DFT results

carbon substituting for oxygen together with added hydrogen near the amorphous Al2O3/amorphous InGaZnO4 interface (distance from interface 1 into the amorphous InGaZnO4: 1.2 Å) was studied in DFT-HSE06 (remark: one site in one model; one charge is only metastable; the glass itself may hold the carrier; the passivant doesn't stay bonded at the defect; includes a wider rearrangement of the stack; an unsure charge correction; its depth differs with its charge; this method missed its lab check), where its +7/+6 CTL referenced to the VBM of amorphous InGaZnO4 equals 3.51 eV.
V_O–H complex near the a-SiO2/a-InGaZnO4 interface (distance from interface 2 into the amorphous InGaZnO4: 3.1 Å) was studied in DFT-HSE06 (remark: one site in one model; the glass itself may hold the carrier; the passivant doesn't stay bonded at the defect; an unsure charge correction; its depth differs with its charge; this method missed its lab check), where its +3/+1 CTL referenced to the VBM of amorphous InGaZnO4 equals 2.28 eV.